DFT results

compound & symmetry & case & method & remark & average electron effective mass [m_0] \\
\hline
La2YLuO6 (lanthanum yttrium lutetium oxide) & No. 156 & [0001] axis strained by +1%, remaining dimensions unchanged & AM05 & - & 1.03 \\
CuAlMo2O8 & P2 & - & r2SCAN & doubtful & 1.53 \\